First-principles data

Compound, Symmetry, System, Method, Result
CoCu2Sn2, P-6m2, -, AM05, heat of formation -0.1 eV per atom
Hf2ZrGa3Al6, Fmmm, at 6 GPa, DFT (r2SCAN), lattice constant a 5.422 Å; unit cell dimension b 8.890 Å; c-axis length 16.28 Å; theoretical density 6.933 g/cm^3; ⟨d_NN⟩ 2.708 Å; minimum first-shell coordination distance d_min of Al 2.708 Å